DFT results

Crystal; Case; Functional; Remark; Result
low-density a-InGaZnO₄ model with ρ = 5.53 g·cm⁻³; O atom (bonded to 2 In and 1 Zn at 1.96 to 2.06 Å), defect-free, quenched sample 6; LAK on r2SCAN geometries; "such values missed their lab check; a learned potential made the glass"; ¹⁷O QCC (C_Q) 4.86 MHz
amorphous In-Ga-Zn oxide (In:Ga:Zn = 5:1:6); "O atom (bonded to 1 In and 3 Zn; 3.34 Å from the defect) at interstitial H (charge -1; as H on metal; nearest metals In at 1.9 Å, Zn at 1.9 Å, Zn at 3.0 Å, In at 3.1 Å and In at 3.3 Å)"; r2SCAN; "such values missed their lab check; a learned potential made the glass; usually not the lowest form at this charge"; "¹⁷O QCC (C_Q) 3.16 MHz; quadrupole asymmetry parameter η 0.61"